First-principles data

At the r2SCAN+rVV10 with HSE06 band edges level, R-3c AlF3(10-14) on Pbam PbZrO3(100) shows a valence-band edge of the film above that of the substrate of -6.37 eV and a conduction-band edge of the film above that of the substrate of 0.841 eV. According to HSE06+SOC, an AlAs/Ga$_{0.5}$In$_{0.5}$P heterostructure, coherently strained to (001)-oriented GaAs has a conduction-band edge of the second layer above that of the first layer of 0.0530 eV, a valence-band edge of the first layer above that of the second layer of -0.0844 eV, a theoretical energy gap of the first layer of 1.97 eV and a theoretical energy gap of the second layer of 1.94 eV. At the r2SCAN+rVV10 with HSE06 band edges level, the cubic RbF (100)/tetragonal BaSrTi$_2$O$_6$ (110) [perovskite (100)] heterojunction shows a valence-band edge of the film above that of the substrate of -2.63 eV and a conduction-band edge of the film above that of the substrate of 1.80 eV. At the r2SCAN+rVV10 level, a film of bcc Ta (110) on monoclinic SrGeO$_3$ (100), fit 3 shows a shortest interatomic distance across the interface of 2.10 angstrom and an interface dipole barrier of 2.44 eV.